Calculated properties

Formula & Symmetry & System & Theory & Remark & Result \\
\hline
reactant complex (RC) for the ligand-exchange reaction TiHI$_{3}$ + AlH$_{3}$ → TiH$_{2}$I$_{2}$ + AlH$_{2}$I in the gas phase & - & singlet & ωB97X-D3(BJ) & - & Ti-I bond length (bond that breaks during the reaction) 2.53 angstrom; Mayer bond order of the Ti–I bond broken in the reaction 1.30; Al-H bond length (bond that breaks during the reaction) 1.67 angstrom; Mayer bond order of the Al–H bond broken in the reaction 0.57; r(Ti–H) for the bond made in the reaction 1.90 angstrom; Mayer bond order of the new Ti–H bond made by the reaction 0.39 \\
amorphous phase of In-Ga-Zn-O with 3:2:1 cation stoichiometry & - & Ga atom (neighbours O at 1.83, 1.91, 1.94 and 2.23 Å; H at 1.63 Å; nearest metal In at 2.84 Å; 1.63 Å from the defect) at an O vacancy holding one H (charge -1; as H on metal; the missing O was bonded to 2 In, 1 Ga and 1 Zn; nearest metals Ga at 1.9 Å, Zn at 2.1 Å, In at 2.2 Å, In at 2.4 Å and In at 3.6 Å) & LAK ΔSCF on r2SCAN geometries & not checked against measurements; a learned potential made the glass; it may ionize in a larger cell; metals trap two of the electrons, and in HSE06 such forms are almost never as stable as charge +1; without the cell's charged background, about 0.2 eV higher per unit of positive charge & Ga 2p XPS binding energy shift vs. the mean over Ga atoms in the defect-free film -0.26 eV \\
a regular Si-O bond near the interface of amorphous Al2O3 on amorphous SiO2 & - & 0.4 Å into the amorphous Al2O3 from interface 1, total charge 0, reaction: Si-O + H2O → Si-OH + H-O & DFT-HSE06 & one path at one site in one model; the molecule starts bonded to another atom; not checked against measurements & ΔE‡ (forward) 2.59 eV; reaction energy (negative = exothermic) 0.69 eV \\
amorphous InGaZnO4 with 6.9 OH per nm² & - & C atom (bonded to 3 H and N; one of 6 alike) of intact adsorbed In(NMe2)3, coverage 0.86 per nm² & r2SCAN ΔSCF on r2SCAN+rVV10 geometries & not checked against measurements; one small patch, and a learned potential made the glass; the surface is metastable, as it has a lower form & core-level C 1s binding-energy shift (relative to C bonded to 3 H and N in gaseous In(NMe2)3) -0.30 eV; initial-state part of the C 1s shift (relative to C bonded to 3 H and N in gaseous In(NMe2)3) 0.92 eV; final-state (screening) part of the C 1s shift (relative to C bonded to 3 H and N in gaseous In(NMe2)3) -1.22 eV \\
β-gallium(III) oxide & - & tungsten replacing gallium (WGa), charge +1, spin 1, on the Ga site with 6 O at a mean 2.00 Å, about C1 symmetry & PBEsol on HSE06 geometries & - & combined contribution of all gallium atoms to the net spin magnetisation 0.12 electrons; combined contribution of all oxygen atoms to the net spin magnetisation 0.48 electrons; combined contribution of all tungsten atoms to the net spin magnetisation 1.40 electrons \\
monoclinic zirconium dioxide & - & gallium replacing zirconium (GaZr), net spin 2 μB at charge +1 and 1 μB at charge 0, in a metastable form at charge 0 & HISS & the same atoms are lower as another defect; from an extrapolated curve; such values missed their lab check & relaxation energy in charge state +1, from the equilibrium geometry of charge state 0 1.58 eV; Huang–Rhys factor S for relaxation in charge state +1 from the geometry of charge state 0 50 \\
isolated W adatom on NH-terminated TiN(111) (1 ML NH on the sites of the next N layer) & - & - & rev-vdW-DF2 & the same calculation in r2SCAN+rVV10 missed its lab check on barriers; the adatom is metastable, as it's lower once it enters or rearranges the surface; it may sink or react before it hops; it has partly or wholly broken a bond of the surface; an idealized termination & ΔE$_{hop}$, easy direction 1.705 eV \\
SiCH3 adsorbed on Ni-terminated δ-Ni2Si(100) (axes b < a < c) precovered with 13.4 Si per nm² & - & 1.05 nm² cell & rev-vdW-DF2 & - & minimum bond length from adsorbed-species silicon to surface nickel 2.25 angstrom; shortest bond from adsorbate Si to surface Si 2.39 angstrom; C-H bond length of the adsorbed species 1.10 angstrom; C-Si bond length of the adsorbed species 1.89 angstrom \\
silicon carbide & P6$_{3}$mc & N_Si at the C-core 90° Shockley partial in the basal plane, 4H polytype, Burgers vector 1/3⟨1-100⟩, line along ⟨11-20⟩, glide plane (0001), core structure: glide set, with the double-period reconstruction, one defect per 12.3 Å of line & HSE06 on r2SCAN geometries & the same calculation in r2SCAN missed its lab check in Si & dislocation binding energy for a Fermi level 0.49 eV above the valence band maximum, positive if attractive 1.60 eV; dislocation binding energy for a Fermi level 2.91 eV above the valence band maximum, positive if attractive 1.97 eV \\
amorphous phase of In-Ga-Zn-O with 2:3:1 cation stoichiometry & - & Ga atom (bonded to 5 O; to 4 O without the defect; 2.62 Å from the defect) at interstitial H (charge -1; as a hydroxyl; nearest metals In at 2.6 Å, Ga at 2.6 Å, In at 2.7 Å, Ga at 2.8 Å and In at 2.8 Å) & DFT-r2SCAN & such values missed their lab check; a learned potential made the glass; metals trap two of the electrons, and in HSE06 such forms are almost never as stable as charge +1; includes a lasting rearrangement of the glass & C_Q(⁷¹Ga) 17.2 MHz; electric-field-gradient (EFG) asymmetry η 0.61 \\
third intermediate in the aqueous cleavage of the Si-N bond of Si(NH2)3-NHBH2 (a cluster model of SiBN) by water (helped by H3PO4) & - & 3 further explicit waters, etchant at 1 mol/L, associative path; at this point: adduct & B3LYP-D4/C-PCM & - & Si–N distance to the leaving group 1.745 angstrom; length of the new Si-O bond 1.636 angstrom; ∠(new ligand–central atom–leaving group) 125 ° \\
sapphire (aluminum oxide) & - & chromium replacing aluminum (CrAl), charge -1, spin 2, about C1 symmetry, nucleus: Cr with 6 O at 1.97 to 2.20 Å, part of the defect and with the most spin & r2SCAN on HSE06 geometries & not checked against measurements & eQV_zz/h at the ⁵³Cr nucleus -37.9 MHz \\
reaction cyclo[CH2CH2CH2CHCHCH]* → chd* + H* on Si/Ti-terminated Ti5Si3(0001) & - & chd: 1,3-cyclohexadiene & harmonic transition-state theory on RPBE//rev-vdW-DF2 & the program warned about an electronic state & base-10 logarithm of the forward reaction rate constant in s⁻¹ at 200 °C 4.4; base-10 logarithm of the forward reaction rate constant in s⁻¹ at 300 °C 5.8; base-10 logarithm of the forward reaction rate constant in s⁻¹ at 400 °C 6.8; base-10 logarithm of the per-site reverse rate constant in s⁻¹ at 300 °C and unit coverages -0.9 \\
InAlP2 (P-4m2) with C on 3.12% of the P sites (6.8×10²⁰ cm⁻³) & - & ordered alloy, periodic array of neutral dopants, at the undoped r2SCAN lattice, site symmetry mm2 & DFT-r2SCAN & not checked against measurements & average C nearest-neighbor distance 2.120 angstrom; length of the shortest bond to carbon 2.004 angstrom; maximum C–ligand bond length 2.236 angstrom; distance of C from the ideal lattice position 0.05 angstrom; average first-shell distance around the replaced atom in the undoped lattice 2.463 angstrom \\
Mo(100) with F at the transition state for inward diffusion & - & 1.3 F atoms/nm², between its most stable site up to 2.15 Å deep and that 2.15 to 4.3 Å deep & rev-vdW-DF2 & - & height of F relative to the top atomic plane of the clean surface -4.11 angstrom; minimum F–Mo interatomic distance 2.00 angstrom; F Bader charge -0.81 e \\
the reaction chd* → cyclo[CH2CHCHCHCHCH]* + H* on Si/Ti-terminated C54-TiSi2(131) (axes a < b < c) & - & chd: 1,3-cyclohexadiene & RPBE//rev-vdW-DF2 & - & forward activation barrier from the adsorbed reactant 0.71 eV; transition-state energy referenced to the vapor-phase reactant 0.28 eV \\
niobium disilicide & P6$_{2}$22 & freestanding 1.62 nm (10$\bar{1}$0) film, 23 atomic layers, both faces Si-terminated and cut 0.66 Å above the next Si layer, 300 K, current along [0001] & RPBE on rescaled r2SCAN geometries & not checked against measurements & ballistic conductance normalised to width 5.85 G₀/nm; area-normalized ballistic conductance 0.278 ×10¹⁵ S/m²; ballistic conductance per unit area relative to bulk 0.818; σ/σ$_{bulk}$ (same constant τ) 0.316 \\
the gas-phase dissociation WO2H(OiPr) → WO2(OiPr) + H & - & - & CCSD(T)//ωB97X-D3(BJ) & not checked against measurements; some of this molecule's thresholds have a large triples correction & 0 K bond dissociation energy 3.46 eV \\
InP & F-43m & recoiling In atom, bonded to 4 P, 144-atom cell at 0 K, kicked along [-1 -0.72 0.65], 11° from pointing at a bonded neighbour, on a line that passes 0.5 Å from the P atom 2.5 Å ahead, one trajectory after a recoil of 17.2 eV & PBEsol on r2SCAN geometries & not checked against measurements & trajectory's peak potential energy above that of the defect-free crystal 12.19 eV \\
amorphous Zr2Al2O7 & - & reaction Zr-O + H2 → Zr-H + H-O of one molecule with one Zr-O bond, at one 2.16 Å bond picked as typical, with the attacked Zr bonded to 6 O, and the leaving O to 1 Al and 2 Zr at angles of 117° and 125° to the bond & r2SCAN on r2SCAN+rVV10 geometries & the same calculation in r2SCAN+rVV10 missed its lab check on reaction energies; a learned potential made the glass; other bonds change too; the search is unsure in glasses with a metal; the attacked bond doesn't fully break & reaction energy ΔE referenced to the isolated molecule and the bare glass, negative if favorable 1.72 eV \\
HfO$_{2}$(001) (monoclinic, clean surface) & - & Si atom (in C3H10NSi; bonded to N and 3 C) of reacted SiMe3(NHSiMe3) (split into C3H10NSi (on Hf) and C3H9Si (on O)), coverage 0.95 per nm² & r2SCAN+rVV10 & the surface is metastable, as it has a lower form; other products may be lower & r(Si-N) 1.78 angstrom; shortest Si–C bond 1.86 angstrom; longest Si–C bond 1.88 angstrom; height above the topmost non-hydrogen atom of the adsorbate-free surface 2.1 angstrom \\
diamond-cubic germanium & Fd$\bar{3}$m & bismuth–vacancy pair (VGe–BiGe), at the measured lattice, charge 0, spin 1/2, about Cs symmetry, nucleus: Ge with 3 Ge at 2.46 to 2.49 Å, 3.59 Å from the atom with the most spin & r2SCAN on HSE06 geometries & probably depends on the cell's size; sensitive to the k-mesh & net spin within the atom's Voronoi cell -0.013 electrons \\
Al(Me-amd)(C2H5)2 adsorbed on Al/Cu-terminated θ-CuAl2(101) & - & Me-amd: N,N'-dimethylacetamidinate & rev-vdW-DF2 & - & minimum bond length from adsorbed-species aluminum to surface copper 2.53 angstrom; minimum bond length from adsorbed-species nitrogen to surface aluminum 1.92 angstrom; Al-C bond length of the adsorbed species 2.00 angstrom; longest C-C bond length in the adsorbate 1.54 angstrom; d$_{max}$(C-N) within the adsorbate 1.47 angstrom; Al-N bond length of the adsorbed species 1.99 angstrom \\
the gas-phase oxidative addition Ru(CO)4 + PH3 → RuH(PH2)(CO)4 & - & - & CCSD(T)//ωB97X-D3(BJ) & the same calculation in ωB97M-V missed its lab check on transition metals' reaction enthalpies & H(products) − H(reactants) at 298 K -121.3 kJ mol⁻¹ \\
GaN(10$\bar{1}$0) with one NH$_{2}$ on each top Ga and one H on each top N, after 6.1 NH$_{2}$ per nm² are replaced by Cl & - & 0.99 nm² cell & r2SCAN+rVV10 & - & change in the vacuum level from the unmodified surface, with potentials aligned deep in the slab 2.35 eV \\
gas-phase formation of MoO(C$_{2}$H$_{5}$)F$_{3}$ and Zn(C$_{2}$H$_{5}$)F from MoOF$_{4}$ and Zn(C$_{2}$H$_{5}$)$_{2}$ via ligand exchange & - & - & ωB97M-V//ωB97X-D3(BJ) & not checked against measurements & H(products) − H(reactants) at 298 K -14.4 kJ mol⁻¹; reaction Gibbs energy Δ$_{r}$G at 100 °C and 1 bar -15.6 kJ mol⁻¹; reaction Gibbs energy Δ$_{r}$G at 200 °C and 1 bar -16.3 kJ mol⁻¹; reaction Gibbs energy Δ$_{r}$G at 300 °C and 1 bar -17.1 kJ mol⁻¹; reaction Gibbs energy Δ$_{r}$G at 400 °C and 1 bar -18.0 kJ mol⁻¹ \\
single Fe adatom at a type-A step edge (square microfacet) of Hf(0001) & - & - & transition-state theory on r2SCAN+rVV10 with PBEsol's prefactor & this method missed its lab check on barriers; functionals disagree on its spin; the slab's magnetism may be an artefact; the prefactor is assumed, and may be tenfold off & exchange rate per path for step descent at 25 °C 260 s⁻¹; exchange rate per path for step descent at 100 °C 33000 s⁻¹; exchange rate per path for step descent at 250 °C 8.2e+06 s⁻¹; exchange rate per path for step descent at 400 °C 1.8e+08 s⁻¹ \\
amorphous In-Ga oxide (In:Ga = 3:1) & - & O atom (bonded to 4 In; 3.13 Å from the defect) at an O vacancy holding one H (charge +1; as H on metal; the missing O was bonded to 3 In and 1 Ga; nearest metals In at 2.0 Å, In at 2.4 Å, Ga at 2.5 Å, In at 2.6 Å and In at 2.8 Å) & DFT-r2SCAN & such values missed their lab check; a learned potential made the glass; includes a lasting rearrangement of the glass; the sign means little, as η is near 1 & ¹⁷O quadrupolar coupling constant C_Q -1.97 MHz; electric-field-gradient (EFG) asymmetry η 0.98 \\
Cl-decorated (20$\bar{2}$1)[1$\bar{2}$10] symmetric tilt grain boundary in hcp Ru & - & 1.39 solute atoms per nm² & RPBE & the same calculation in r2SCAN missed its lab check & E$_{seg}$ at the most stable site (reference: most stable site in bulk Ru, negative = bound) -1.34 eV \\
gas-phase dissociation AsMe2(NEtMe) → AsMe(NEtMe) + CH3 & - & - & ωB97M-V//ωB97X-D3(BJ) & not checked against measurements & 0 K bond dissociation energy 2.61 eV \\
fluorinated bixbyite In2O3(111), with 3.4 F per nm² & - & reaction InI2* + F* + HI(g) → InI3* + HF(g) at a top In atom (originally bonded to 3 O and 3 F), 1.78 nm² cell & ωB97M-V//r2SCAN+rVV10 & not checked against measurements; a state may be metastable & energy of reaction for ligand uptake -0.39 eV \\
uncovered (110) face of tantalum & - & C atom (in C6H18N3Ti; bonded to 3 H and N; C-N 1.44 Å) of the adsorbed product of the step Ti(NMe2)4 → Ti(NMe2)3* + NMe2*, coverage 0.81 per nm² & r2SCAN ΔSCF on r2SCAN+rVV10 geometries & its lab check passed, but had no case like this; the product may have lower forms; the hole is probably overscreened in this small cell & C 1s binding energy (referenced to the Fermi level, calibrated to one measured line) 285.63 eV \\